Relaxed structures from a DFT study of Cu on In's site at the In core of the 90° Shockley partial in InP (F-43m)

They can include metastable forms and reference structures, such as a clean host or a free molecule. Learned potentials proposed many of the starting structures, and made any amorphous part.

The defect in the dipole's cell (CuIn287P288, charge +3, net moment 1 μB), relaxed in r2SCAN:
576
Lattice="20.4103 -20.5032 0.021 22.9027 20.5032 -0.0398 0 0 16.707" pbc="T T T"
P 11.415 -10.688 0.022
P 21.133 -7.267 0.001
P 28.301 -7.245 0.003
In 8.979 -6.366 0.012
In 23.542 -6.4 -0.001
In 30.701 -6.411 0.024
P 37.706 -3.919 -0.002
P 8.923 -3.788 0.011
P 30.781 -3.849 0.009
In 3.997 -2.99 0.006
P 3.659 -0.436 0.022
In 8.524 0.492 0.006
P 36.89 2.932 -0.01
P 7.988 3.01 -0.008
In 17.342 3.904 -0.005
In 24.468 3.867 -0.017
P 31.875 6.349 0.037
P 17.411 6.439 0.004
P 24.586 6.421 -0.008
In 34.303 7.23 -0.008
In 12.657 7.305 -0.011
In 19.818 7.281 -0.004
In 27.012 7.266 -0.002
P 12.654 9.832 -0.003
P 19.836 9.83 0.003
P 27.055 9.83 -0.008
In 15.051 10.656 0.036
In 22.236 10.694 -0.01
In 29.477 10.684 0.005
P 22.194 13.253 -0.017
P 29.465 13.257 -0.016
In 17.403 14.039 -0.004
In 24.6 14.104 -0.023
In 19.655 17.497 -0.035
In 31.859 3.771 0.11
P 15.014 13.198 0.09
In 33.189 -3.077 0.289
P 33.94 -0.608 0.901
P 36.015 -0.624 1.738
In 12.666 -6.361 2.045
P 12.734 -3.775 1.973
P 30.032 -0.49 2.004
P 22.899 -0.429 2.047
In 25.354 0.448 1.987
In 40.895 0.447 2.024
In 11.546 0.642 1.964
In 6.768 3.915 2.045
In 9.049 7.334 2.048
In 23.248 17.512 2.042
P 22.909 20.064 2.017
P 17.65 -17.51 2.083
In 20.059 -16.652 2.086
P 19.924 -14.099 2.09
P 27.088 -14.049 2.073
In 15.031 -13.282 2.097
In 22.326 -13.243 2.088
P 15.035 -10.7 2.093
P 22.288 -10.686 2.088
P 29.445 -10.64 2.086
In 31.856 -9.864 2.095
In 10.208 -9.797 2.113
In 17.461 -9.838 2.095
In 24.684 -9.818 2.088
P 17.512 -7.265 2.097
P 24.717 -7.263 2.086
P 31.846 -7.334 2.096
P 10.226 -7.205 2.101
In 19.94 -6.416 2.089
In 27.114 -6.408 2.086
P 27.216 -3.852 2.075
P 5.261 -3.811 2.104
P 20.083 -3.85 2.089
In 36.521 -3.135 2.101
In 15.226 -3.004 2.054
In 22.512 -2.975 2.076
In 29.615 -3.03 2.092
In 7.679 -2.914 2.116
P 15.723 -0.451 2.085
In 4.895 0.442 2.096
In 18.186 0.438 2.073
P 4.423 2.973 2.067
P 18.461 2.983 2.078
P 25.682 2.992 2.059
P 11.369 3.142 2.077
In 35.548 3.707 2.077
In 28.146 3.82 2.07
In 20.878 3.858 2.074
In 13.77 3.952 2.127
P 35.508 6.304 2.067
P 20.988 6.411 2.084
P 28.228 6.386 2.079
P 13.827 6.477 2.09
In 30.667 7.223 2.129
In 16.236 7.278 2.1
In 23.396 7.283 2.081
P 16.244 9.817 2.117
P 23.435 9.841 2.08
P 30.698 9.806 2.093
In 18.639 10.671 2.093
In 25.848 10.697 2.078
P 18.594 13.221 2.092
P 25.826 13.262 2.068
In 20.983 14.091 2.073
In 28.243 14.123 2.073
P 20.86 16.648 2.053
In 34.23 -6.521 2.225
P 7.394 -0.35 2.159
P 33.029 2.881 2.248
P 34.17 -3.986 2.412
In 32.343 0.415 2.645
P 12.355 -0.504 4.041
P 39.599 -0.434 4.041
In 28.805 0.429 4.038
In 37.108 0.426 3.985
In 11.601 -2.996 4.128
P 3.623 -0.439 4.135
P 26.409 -0.433 4.129
In 1.193 0.433 4.131
P 36.864 2.967 4.144
In 39.305 3.833 4.125
In 24.479 3.855 4.15
P 10.244 6.55 4.144
P 24.462 16.652 4.136
In 19.654 17.529 4.128
P 21.251 -17.524 4.175
In 23.641 -16.659 4.176
P 16.283 -14.11 4.179
P 23.514 -14.108 4.179
In 18.702 -13.253 4.177
In 25.898 -13.237 4.177
P 11.418 -10.7 4.192
P 18.677 -10.691 4.179
P 25.854 -10.69 4.177
In 13.834 -9.801 4.178
In 21.09 -9.835 4.177
In 28.241 -9.841 4.177
P 21.134 -7.273 4.175
P 28.244 -7.306 4.177
P 13.861 -7.212 4.165
In 30.658 -6.574 4.189
In 16.304 -6.386 4.18
In 23.54 -6.405 4.173
In 9.022 -6.287 4.191
P 30.637 -4.055 4.165
P 37.717 -3.895 4.201
P 16.413 -3.805 4.183
P 23.672 -3.846 4.166
P 9.049 -3.671 4.192
In 3.961 -2.991 4.174
In 18.886 -2.988 4.172
In 26.079 -2.981 4.162
P 19.269 -0.44 4.195
In 21.731 0.438 4.154
In 14.703 0.474 4.232
P 29.339 2.946 4.181
P 14.93 3.009 4.167
P 22.047 2.985 4.16
P 7.869 3.107 4.161
In 17.33 3.868 4.175
In 10.212 4.036 4.186
P 31.871 6.341 4.241
P 17.404 6.412 4.184
P 24.596 6.415 4.162
In 34.306 7.214 4.161
In 12.649 7.329 4.174
In 19.807 7.267 4.173
In 27.021 7.271 4.164
P 19.83 9.817 4.177
P 27.07 9.84 4.162
P 12.643 9.857 4.177
In 15.056 10.637 4.213
In 22.228 10.685 4.169
In 29.494 10.708 4.173
P 22.186 13.241 4.161
P 29.504 13.293 4.157
In 17.404 14.055 4.186
In 24.589 14.095 4.153
In 31.842 3.762 4.332
P 15.033 13.171 4.265
In 8.385 0.599 4.366
In 32.924 -3.113 4.49
P 32.242 -0.626 5.127
In 10.846 0.644 5.719
P 30.16 -0.625 5.946
P 36.139 -0.498 6.131
In 40.847 0.431 6.136
In 29.578 -3.118 6.24
In 25.303 0.459 6.242
P 11.423 3.085 6.194
In 28.106 3.847 6.242
In 13.794 3.93 6.237
P 13.832 6.462 6.246
In 9.047 7.335 6.243
P 25.804 13.235 6.241
In 20.981 14.098 6.245
In 28.218 14.083 6.238
P 20.849 16.657 6.222
In 23.237 17.52 6.219
P 22.889 20.073 6.169
P 17.619 -17.521 6.258
In 20.034 -16.665 6.262
P 19.91 -14.109 6.268
P 27.083 -14.052 6.283
In 22.314 -13.252 6.268
In 15.075 -13.237 6.271
P 15.052 -10.667 6.266
P 22.28 -10.695 6.268
P 29.445 -10.637 6.271
In 10.211 -9.804 6.279
In 17.476 -9.822 6.265
In 24.675 -9.828 6.266
In 31.853 -9.848 6.291
P 17.52 -7.254 6.26
P 24.705 -7.275 6.264
P 31.847 -7.314 6.3
P 10.228 -7.213 6.274
In 12.666 -6.354 6.278
In 19.946 -6.41 6.262
In 27.104 -6.437 6.27
P 5.209 -3.861 6.256
P 27.182 -3.886 6.262
P 12.732 -3.76 6.298
P 20.083 -3.848 6.257
In 7.614 -2.96 6.256
In 15.226 -2.959 6.301
In 22.512 -2.977 6.256
In 36.517 -3.044 6.273
P 7.047 -0.452 6.286
P 22.873 -0.43 6.257
In 4.665 0.43 6.281
In 18.106 0.437 6.305
P 4.387 2.98 6.261
P 18.464 2.975 6.263
P 25.656 3 6.251
In 20.88 3.848 6.254
In 35.646 3.833 6.276
In 6.738 3.91 6.263
P 20.986 6.403 6.259
P 28.216 6.406 6.26
P 35.559 6.393 6.251
In 30.652 7.246 6.305
In 16.235 7.277 6.275
In 23.395 7.268 6.251
P 16.244 9.816 6.3
P 23.428 9.826 6.254
P 30.693 9.821 6.268
In 18.641 10.663 6.266
In 25.841 10.674 6.251
P 18.601 13.21 6.265
In 34.241 -6.512 6.368
P 15.634 -0.407 6.409
P 33.22 2.938 6.428
P 34.196 -3.971 6.483
In 33.852 0.464 6.815
P 10.686 -0.43 8.084
In 29.106 0.437 8.186
In 37.382 0.4 8.166
P 8.87 -3.833 8.349
P 23.682 -3.838 8.343
In 3.967 -3.006 8.35
In 11.289 -2.95 8.296
In 26.09 -2.955 8.342
P 26.607 -0.426 8.25
P 39.779 -0.449 8.277
In 1.121 0.426 8.341
In 8.244 0.435 8.331
In 21.699 0.439 8.345
P 36.889 2.93 8.344
P 7.95 2.989 8.315
P 22.037 2.983 8.349
P 29.374 2.976 8.308
P 14.939 3.122 8.347
In 39.305 3.843 8.324
In 24.465 3.862 8.342
In 10.275 3.965 8.273
P 24.582 6.415 8.347
P 10.251 6.491 8.312
In 34.304 7.228 8.344
In 12.652 7.297 8.334
In 19.819 7.281 8.349
P 12.649 9.826 8.344
P 27.047 9.818 8.346
In 22.232 10.689 8.343
P 22.183 13.246 8.336
P 29.443 13.232 8.334
In 17.401 14.039 8.349
In 24.587 14.093 8.328
P 24.461 16.651 8.31
In 19.654 17.497 8.32
P 21.234 -17.525 8.358
In 23.621 -16.652 8.364
P 16.286 -14.102 8.363
P 23.516 -14.098 8.362
In 18.704 -13.247 8.36
In 25.893 -13.198 8.36
P 11.415 -10.69 8.373
P 18.676 -10.685 8.356
P 25.875 -10.652 8.359
In 13.838 -9.818 8.362
In 21.089 -9.831 8.355
In 28.271 -9.796 8.361
P 21.135 -7.269 8.351
P 13.883 -7.239 8.354
P 28.301 -7.247 8.36
In 8.955 -6.402 8.361
In 16.323 -6.411 8.357
In 23.543 -6.4 8.352
In 30.702 -6.413 8.377
P 30.783 -3.85 8.361
P 37.705 -3.919 8.352
P 16.456 -3.845 8.359
In 18.906 -2.999 8.354
P 3.554 -0.46 8.383
P 19.267 -0.452 8.377
In 17.354 3.897 8.35
P 31.876 6.348 8.39
P 17.418 6.437 8.361
In 27.008 7.257 8.352
P 19.834 9.829 8.357
In 15.047 10.654 8.388
In 29.468 10.664 8.359
P 15.012 13.196 8.443
In 14.55 0.623 8.506
In 31.86 3.769 8.462
In 33.19 -3.078 8.641
P 33.943 -0.609 9.253
P 36.018 -0.625 10.092
In 11.814 0.655 10.071
P 12.707 -3.713 10.347
In 25.364 0.447 10.339
P 17.643 -17.513 10.443
P 19.92 -14.099 10.448
P 27.095 -14.069 10.434
In 22.32 -13.241 10.449
P 22.287 -10.685 10.444
P 29.448 -10.665 10.441
In 31.854 -9.869 10.444
In 17.462 -9.844 10.446
In 24.682 -9.817 10.446
P 17.516 -7.274 10.447
P 24.717 -7.263 10.44
P 31.845 -7.338 10.447
P 10.227 -7.21 10.447
In 19.943 -6.422 10.442
In 27.114 -6.408 10.441
In 12.654 -6.314 10.412
P 20.088 -3.859 10.442
P 27.218 -3.852 10.428
P 5.221 -3.845 10.449
In 15.218 -2.968 10.417
In 22.514 -2.978 10.43
In 29.617 -3.032 10.445
P 30.035 -0.492 10.355
P 22.916 -0.435 10.4
In 4.756 0.431 10.443
In 40.884 0.444 10.396
P 4.421 2.975 10.424
P 18.448 2.973 10.445
P 25.684 2.992 10.416
P 11.429 3.139 10.368
In 35.548 3.707 10.431
In 20.862 3.849 10.436
In 28.147 3.819 10.424
In 6.776 3.895 10.377
In 13.799 4.008 10.431
P 35.507 6.304 10.421
P 20.981 6.403 10.439
P 28.229 6.385 10.434
P 13.836 6.523 10.442
In 9.065 7.303 10.407
In 16.248 7.294 10.45
In 23.388 7.274 10.436
P 23.426 9.832 10.434
P 30.698 9.803 10.447
In 18.643 10.677 10.447
In 25.839 10.683 10.432
P 18.594 13.225 10.447
P 25.807 13.245 10.421
In 20.982 14.091 10.429
In 28.222 14.092 10.424
P 20.856 16.647 10.41
In 23.243 17.51 10.402
P 22.895 20.061 10.409
In 20.051 -16.652 10.451
In 15.03 -13.284 10.452
P 15.035 -10.703 10.45
In 10.211 -9.8 10.464
In 36.522 -3.137 10.456
In 7.648 -3.012 10.477
P 7.236 -0.451 10.484
P 15.649 -0.43 10.547
In 18.102 0.432 10.463
In 30.667 7.221 10.483
P 16.249 9.83 10.47
In 34.228 -6.523 10.578
P 33.029 2.881 10.602
P 34.169 -3.988 10.766
In 32.345 0.415 10.997
In 37.103 0.425 12.343
P 39.592 -0.436 12.41
In 28.812 0.429 12.39
P 21.262 -17.524 12.535
In 23.652 -16.657 12.54
P 16.281 -14.113 12.534
P 23.518 -14.108 12.536
In 18.699 -13.255 12.534
In 25.903 -13.243 12.533
P 11.416 -10.699 12.547
P 18.677 -10.694 12.532
P 25.858 -10.695 12.531
In 28.247 -9.85 12.529
In 13.829 -9.794 12.528
In 21.089 -9.837 12.532
P 21.136 -7.277 12.528
P 28.246 -7.314 12.53
P 13.857 -7.203 12.512
In 30.659 -6.577 12.543
In 16.307 -6.398 12.527
In 23.541 -6.405 12.526
In 9.02 -6.313 12.539
P 30.637 -4.057 12.519
P 16.416 -3.827 12.524
P 23.676 -3.848 12.519
P 9.052 -3.708 12.529
In 3.966 -3.004 12.536
In 18.885 -3.003 12.522
In 26.082 -2.981 12.514
In 11.561 -2.835 12.48
P 19.303 -0.459 12.52
P 26.418 -0.434 12.481
P 11.798 -0.272 12.478
In 1.199 0.432 12.518
In 21.751 0.436 12.501
P 29.342 2.946 12.535
P 14.864 2.999 12.506
P 22.046 2.983 12.517
P 36.86 2.967 12.5
P 7.969 3.131 12.501
In 17.275 3.844 12.523
In 39.301 3.831 12.483
In 24.477 3.854 12.506
In 10.371 3.959 12.54
P 17.391 6.396 12.535
P 24.594 6.414 12.517
P 10.26 6.492 12.495
In 34.305 7.216 12.516
In 12.644 7.34 12.529
In 19.794 7.257 12.525
In 27.019 7.268 12.518
P 19.826 9.81 12.53
P 27.067 9.837 12.517
P 12.64 9.865 12.531
In 22.225 10.68 12.523
In 29.49 10.702 12.527
P 22.185 13.238 12.516
P 29.497 13.285 12.508
In 17.403 14.055 12.542
In 24.587 14.091 12.509
P 24.464 16.65 12.493
In 19.654 17.528 12.487
P 37.716 -3.895 12.557
P 3.638 -0.447 12.551
In 14.341 0.48 12.577
In 8.115 0.643 12.567
P 31.871 6.342 12.596
In 15.055 10.638 12.567
P 15.032 13.172 12.62
In 31.843 3.763 12.685
In 32.924 -3.114 12.844
P 32.242 -0.628 13.48
P 30.161 -0.625 14.3
Cu 11.41 0.755 14.446
P 36.132 -0.499 14.487
In 40.851 0.433 14.498
P 22.896 20.071 14.545
P 17.624 -17.52 14.613
In 20.041 -16.664 14.618
P 19.911 -14.108 14.623
P 27.106 -14.063 14.627
In 22.314 -13.251 14.624
In 15.072 -13.237 14.622
P 15.051 -10.668 14.612
P 22.279 -10.694 14.622
P 29.452 -10.65 14.62
In 10.212 -9.799 14.636
In 17.476 -9.827 14.618
In 24.675 -9.827 14.616
In 31.855 -9.847 14.65
P 17.523 -7.262 14.609
P 24.705 -7.274 14.617
P 10.23 -7.207 14.629
In 19.948 -6.417 14.614
In 27.104 -6.438 14.62
In 12.659 -6.324 14.614
P 20.09 -3.855 14.605
P 27.182 -3.886 14.614
P 5.243 -3.838 14.616
P 12.709 -3.731 14.617
In 29.578 -3.119 14.593
In 7.674 -3.001 14.599
In 15.208 -3.008 14.636
In 22.517 -2.98 14.607
In 36.515 -3.044 14.628
P 15.63 -0.447 14.585
P 22.893 -0.435 14.602
In 4.806 0.435 14.64
In 18.125 0.43 14.583
In 25.317 0.46 14.594
P 4.443 2.978 14.603
P 11.415 2.981 14.593
P 18.439 2.975 14.609
P 25.661 3.002 14.604
In 20.864 3.848 14.603
In 28.11 3.85 14.595
In 35.643 3.834 14.631
In 6.797 3.899 14.638
In 13.718 3.954 14.551
P 20.982 6.403 14.612
P 28.218 6.409 14.614
P 35.557 6.393 14.606
P 13.829 6.48 14.605
In 9.074 7.318 14.588
In 16.233 7.28 14.62
In 23.393 7.271 14.605
P 23.431 9.83 14.609
P 30.694 9.825 14.623
In 18.642 10.664 14.618
In 25.846 10.682 14.605
P 18.604 13.211 14.619
P 25.818 13.247 14.596
In 20.985 14.1 14.601
In 28.234 14.098 14.595
P 20.856 16.658 14.577
In 23.246 17.52 14.579
P 31.846 -7.314 14.656
In 34.241 -6.512 14.723
P 7.293 -0.438 14.671
In 30.653 7.25 14.66
P 16.246 9.819 14.654
P 34.194 -3.972 14.838
P 33.218 2.938 14.783
In 33.848 0.464 15.171
P 11.062 -0.315 16.419
In 29.106 0.437 16.542
In 37.377 0.401 16.519
P 39.771 -0.451 16.628
P 26.607 -0.426 16.609
In 10.313 3.99 16.613
P 21.259 -17.524 16.702
In 23.65 -16.658 16.709
P 16.286 -14.1 16.714
P 23.526 -14.102 16.707
In 18.704 -13.245 16.714
In 25.901 -13.197 16.7
P 18.675 -10.682 16.711
P 25.878 -10.65 16.704
In 13.839 -9.822 16.706
In 21.089 -9.829 16.71
In 28.272 -9.794 16.704
P 13.884 -7.244 16.681
In 16.324 -6.421 16.703
P 16.462 -3.852 16.695
P 23.682 -3.837 16.698
In 18.913 -3.002 16.696
In 26.09 -2.955 16.695
In 11.345 -2.876 16.659
P 19.281 -0.453 16.674
In 1.193 0.43 16.681
In 21.714 0.44 16.677
In 14.943 0.673 16.697
P 22.04 2.985 16.691
P 29.374 2.976 16.662
P 14.889 3.157 16.688
In 39.306 3.845 16.675
P 10.259 6.511 16.683
P 24.487 16.665 16.665
